Computed values

SrAlF6 (space group Fm-3m) | r2SCAN | unscreened free-carrier plasma energy ħω_p: 0.90 eV | energy of the lowest plasmon mode: 1.15 eV | interband absorption edge: 0.40 eV | width of the transparency window above the plasmon: 1.55 eV | solar absorptance of an opaque sample: 85 % | luminous transmittance T_lum for a 10 nm thin film: 99 %
Y3Ni2Zn (space group P4/mmm) | r2SCAN | unscreened free-carrier plasma energy ħω_p: 4.44 eV | smallest eigenvalue of the unscreened plasma frequency tensor: 3.10 eV | energy of the lowest plasmon mode: 12.77 eV | plasmonic quality factor −ε1/ε2 at 633 nm: 0.16 | solar absorptance of an opaque sample: 42 % | luminous transmittance T_lum for a 10 nm thin film: 41 %
Ti5Sn3B (space group P63/mcm) | r2SCAN | unscreened free-carrier plasma energy ħω_p: 2.63 eV | smallest eigenvalue of the unscreened plasma frequency tensor: 1.79 eV | energy of the lowest plasmon mode: 16.66 eV | plasmonic quality factor −ε1/ε2 at 633 nm: 0.01 | solar absorptance of an opaque sample: 48 % | luminous transmittance T_lum for a 10 nm thin film: 26 %
La6CN3F2 (space group C2/m) | r2SCAN | unscreened free-carrier plasma energy ħω_p: 3.88 eV | smallest eigenvalue of the unscreened plasma frequency tensor: 3.73 eV | energy of the lowest plasmon mode: 11.76 eV | solar absorptance of an opaque sample: 56 % | luminous transmittance T_lum for a 10 nm thin film: 73 % | width of the photon-energy range with hyperbolic dispersion: 0.00 eV
AgSn5 (space group Cmmm) | r2SCAN | unscreened free-carrier plasma energy ħω_p: 8.04 eV | smallest eigenvalue of the unscreened plasma frequency tensor: 6.87 eV | energy of the lowest plasmon mode: 12.72 eV | plasmonic quality factor −ε1/ε2 at 633 nm: 1.3 | solar absorptance of an opaque sample: 17 % | luminous transmittance T_lum for a 10 nm thin film: 12 %
LaSc2Zr (space group Pmmm) | r2SCAN | unscreened free-carrier plasma energy ħω_p: 3.49 eV | smallest eigenvalue of the unscreened plasma frequency tensor: 2.73 eV | energy of the lowest plasmon mode: 12.83 eV | plasmonic quality factor −ε1/ε2 at 633 nm: 0.32 | solar absorptance of an opaque sample: 37 % | luminous transmittance T_lum for a 10 nm thin film: 25 %
ordered Hf0.5Zr0.5Fe2 (space group F-43m) | r2SCAN | unscreened free-carrier plasma energy ħω_p: 3.83 eV | energy of the lowest plasmon mode: 17.76 eV | solar absorptance of an opaque sample: 41 % | luminous transmittance T_lum for a 10 nm thin film: 16 % | mean imaginary part of the interband dielectric function from 800 to 2500 nm: 33
SrNiGe2 (space group R-3m) | r2SCAN | unscreened free-carrier plasma energy ħω_p: 4.56 eV | smallest eigenvalue of the unscreened plasma frequency tensor: 3.32 eV | energy of the lowest plasmon mode: 14.27 eV | plasmonic quality factor −ε1/ε2 at 633 nm: 0.00 | solar absorptance of an opaque sample: 52 % | luminous transmittance T_lum for a 10 nm thin film: 41 %
Ti5BSb3 (space group P63/mcm) | r2SCAN | unscreened free-carrier plasma energy ħω_p: 2.18 eV | smallest eigenvalue of the unscreened plasma frequency tensor: 2.11 eV | energy of the lowest plasmon mode: 18.25 eV | solar absorptance of an opaque sample: 46 % | luminous transmittance T_lum for a 10 nm thin film: 26 % | width of the photon-energy range with hyperbolic dispersion: 0.00 eV
YAu2Sb (space group I4/mmm) | r2SCAN | unscreened free-carrier plasma energy ħω_p: 6.04 eV | smallest eigenvalue of the unscreened plasma frequency tensor: 5.51 eV | energy of the lowest plasmon mode: 13.38 eV | plasmonic quality factor −ε1/ε2 at 633 nm: 0.33 | solar absorptance of an opaque sample: 37 % | luminous transmittance T_lum for a 10 nm thin film: 23 %
Ba5Rh2Ag (space group I4/mcm) | r2SCAN | unscreened free-carrier plasma energy ħω_p: 2.05 eV | smallest eigenvalue of the unscreened plasma frequency tensor: 1.87 eV | energy of the lowest plasmon mode: 7.94 eV | plasmonic quality factor −ε1/ε2 at 633 nm: 0.04 | solar absorptance of an opaque sample: 47 % | luminous transmittance T_lum for a 10 nm thin film: 30 %
YRu2Zn2B (space group P4/mmm) | r2SCAN | unscreened free-carrier plasma energy ħω_p: 3.71 eV | smallest eigenvalue of the unscreened plasma frequency tensor: 3.53 eV | energy of the lowest plasmon mode: 4.92 eV | width of the transparency window above the plasmon: 0.00 eV | solar absorptance of an opaque sample: 48 % | luminous transmittance T_lum for a 10 nm thin film: 28 %